[hybrid DFT (HSE06)] 4H-SiC (P6₃mc), P–Mg complex (P_C–Mg_Si), 4H polytype, charge 0, spin 1/2, on the quasi-cubic site of C and the quasi-cubic site of Si, about Cs symmetry, nucleus: Si with 4 C at 1.87 to 1.91 Å, 1.88 Å from the atom with the most spin: Voronoi spin population of the atom = 0.008 electrons, spin-up minus spin-down s occupation in the atom's PAW sphere = -0.003 electrons, l = 1 component of the spin population in the atom's PAW sphere = -0.006 electrons, integrated d spin density inside the atomic PAW sphere = 0.011 electrons